| formula | system | method | remark | result |
|---|---|---|---|---|
| titanium-doped tetragonal-phase HfO2 (P42/nmc), doping level 18.8% of cation sites | stress-free, one quasi-random Hf26Ti6O64 cell | r2SCAN+rVV10 | the tetragonal cell is distorted, and is tetragonal only on average; the cell is held, and may deform if free | mean Born effective charge of Ti 5.26 e; mean Born effective charge of Hf 5.29 e; mean Born effective charge of O -2.64 e |
| polar orthorhombic (Pca21) HfO2 with Ti on 12.5% of the cation sites | (001) film at 0% biaxial strain, one quasi-random Hf28Ti4O64 cell | r2SCAN+rVV10 | - | mean Born effective charge of Ti 5.23 e; mean Born effective charge of Hf 5.26 e; mean Born effective charge of O -2.63 e |
| P21/c monoclinic phase of HfO2 with Ti dopants occupying 9.38% of cation sites | stress-free, one quasi-random Hf29Ti3O64 cell | r2SCAN+rVV10 | - | mean Born effective charge of Ti 5.07 e; mean Born effective charge of Hf 5.18 e; mean Born effective charge of O -2.58 e |
| tetragonal (P42/nmc) ZrO2 with Ti on 6.25% of the cation sites | clamped to the polar phase's (001) plane at +1% biaxial strain, in its own lowest orientation, one quasi-random Zr30Ti2O64 cell | r2SCAN+rVV10 | the tetragonal cell is distorted, and is tetragonal only on average | mean Born effective charge of Ti 5.17 e; mean Born effective charge of Zr 5.41 e; mean Born effective charge of O -2.70 e |
| titanium-doped tetragonal-phase HfO2 (P42/nmc), doping level 6.25% of cation sites | clamped to the polar phase's (001) plane at -1% biaxial strain, in its own lowest orientation, one quasi-random Hf30Ti2O64 cell | r2SCAN+rVV10 | the tetragonal cell is distorted, and is tetragonal only on average | mean Born effective charge of Ti 5.26 e; mean Born effective charge of Hf 5.23 e; mean Born effective charge of O -2.62 e |
| polar orthorhombic (Pca21) Hf0.5Zr0.5O2 with Ti on 25% of the cation sites | stress-free, one quasi-random Hf12Zr12Ti8O64 cell | r2SCAN+rVV10 | - | mean Born effective charge of Ti 5.32 e; mean Born effective charge of Hf 5.35 e; mean Born effective charge of Zr 5.42 e; mean Born effective charge of O -2.68 e |
| P21/c monoclinic phase of Hf0.5Zr0.5O2 with Ti dopants occupying 12.5% of cation sites | clamped to the polar phase's (001) plane at 0% biaxial strain, in its own lowest orientation, one quasi-random Hf14Zr14Ti4O64 cell | r2SCAN+rVV10 | - | mean Born effective charge of Ti 5.14 e; mean Born effective charge of Hf 5.24 e; mean Born effective charge of Zr 5.30 e; mean Born effective charge of O -2.63 e |
| P21/c monoclinic phase of Hf0.5Zr0.5O2 with Ti dopants occupying 6.25% of cation sites | clamped to the polar phase's (111) plane at +1% biaxial strain, in its own lowest orientation, one quasi-random Hf15Zr15Ti2O64 cell | r2SCAN+rVV10 | - | mean Born effective charge of Ti 5.16 e; mean Born effective charge of Hf 5.24 e; mean Born effective charge of Zr 5.30 e; mean Born effective charge of O -2.63 e |